Simulation summary

When cubic ZrCu$_{4}$Zn (#216) is calculated with r2SCAN, the maximum phonon energy is 43 meV.